Calculated properties

compound, case, method, remark, result
(101) surface of α-cristobalite SiO2 with 4.9 Q³ silanols/nm², "band of the antisymmetric C-H stretch of CH2 bonded to C and Si (mixed with the antisymmetric C-H stretch of CH2 bonded to two C; one mode per cell) at the reacting site after the step O-H* + Si(nPr)(OMe)3 → O-Si(nPr)(OMe)2* + MeOH, cell covering 1.6 square nanometres", DFT (PBEsol), not checked against measurements; the product may have lower forms, "infrared intensity (per cell, field normal to the surface) 0.0 km/mol"
(-111) facet of monoclinic HfO2 hydroxylated to 2.3 terminal and 2.3 bridging OH sites per nm², "band of the Hf-Cl stretch of Cl bonded to Hf (mixed with the skeletal bend at Hf bonded to seven O; 2 modes per cell) at the reacting site after the step O-HfCl3* + H2O → O-HfCl2(OH)* + HCl (earlier: HfCl4 binds at O-H and loses Cl as HCl), cell covering 1.3 square nanometres", rev-vdW-DF2, "not checked against measurements; the product may have lower forms; less sure, as it couples to atoms that were held", "infrared intensity (per cell, field normal to the surface) 33 km/mol"
"Si (001) (2×1 phase, H-capped elsewhere)", "band of the Ge-C stretch of CH3 bonded to Ge (one mode per cell) at the reacting site after the step SiH3CH3(g) → SiH3* + CH3* (at neighbouring atoms of two dimers in one row (bare Ge and bare Ge)), cell covering 2.4 square nanometres", DFT (PBEsol), not checked against measurements; the product may have lower forms, "infrared intensity (per cell, field normal to the surface) 2.2 km/mol"
(0001) surface of β-Si3N4 bearing 6.0 NH2 and 6.0 NH per square nanometer, "band of the Si-N stretch of NH2 bonded to Si (mixed with the motion of the slab's own bonds; one mode per cell) at the reacting site after the step N-H* + Hf(NEtMe)4 → N-Hf(NEtMe)3* + HNEtMe, cell covering 1.5 square nanometres", DFT (PBEsol), "not checked against measurements; the product may have lower forms; rough, from few k-points", "infrared intensity (per cell, summed over both in-plane directions) 190 km/mol"
AlN(10-10) with NH2 and H coadsorbed one per site on all first-layer Al and N atoms respectively, "band of the Al-N stretch of NH bonded to Al and Hf (mixed with the motion of the slab's own bonds; one mode per cell) at the reacting site after the step N-H* + Hf(NEtMe)4 → N-Hf(NEtMe)3* + HNEtMe, cell covering 0.9 square nanometres", DFT (PBEsol), not checked against measurements; the product may have lower forms, "infrared intensity (per cell, field normal to the surface) 36 km/mol"
Ru(0001) (clean), "band of the up-and-down vibration of H bonded to three Ru (one mode per cell) at the reacting site before the step NMe2* + H* → HNMe2 (earlier: HNMe2 dissociates at a bond to H), cell covering 1.0 square nanometres", DFT (PBEsol), not checked against measurements, "infrared intensity (per cell, field normal to the surface) 0.0 km/mol"
"hydroxylated α-Al2O3(0001), with 15.3 bridging OH per nm²", "band of the bend of OH bonded to two Al (mixed with the rock of CH3 bonded to Si; the 3rd highest in wavenumber of 3 such; 2 modes per cell) at the reacting site after the step O-H* + SiMe3Cl → O-SiMe3* + HCl, 1.4 nm² cell", HSE06-D3(BJ), not checked against measurements; the product may have lower forms, "infrared intensity (per cell, field normal to the surface) 6.3 km/mol"
"Ta2O5 (amorphous, surface OH: 4.7 nm⁻²)", "band of the Ta-O stretch of OH bonded to Ta (mixed with the bend of OH bonded to Ta; the lower in wavenumber of 2 such; one mode per cell), cell covering 1.3 square nanometres", DFT (PBEsol), "not checked against measurements; one small patch, and a learned potential made the glass; less sure, as it couples to atoms that were held", "infrared intensity (per cell, field normal to the surface) 22 km/mol"
"Ge(111), with one H on each top Ge atom", "band of the symmetric Hf-Cl stretch of Cl bonded to Hf (one mode per cell) at the reacting site after the step Ge-H* + HfCl4 → Ge-HfCl3* + HCl, 1.2 nm² cell", r²SCAN+rVV10, "not checked against measurements; this method's intensities are noisy on Si and Ge, and weak ones by twofold or more; the product may have lower forms", "infrared intensity (per cell, field normal to the surface) 13 km/mol"
amorphous InGaZnO4 with 6.9 OH per nm², "band of the O-H stretch of OH bonded to Ga and In (2 modes per cell), 1.2 nm² cell", DFT (PBEsol), "not checked against measurements; one small patch, and a learned potential made the glass; rough, from few k-points", "infrared intensity (per cell, summed over both in-plane directions) 51 km/mol"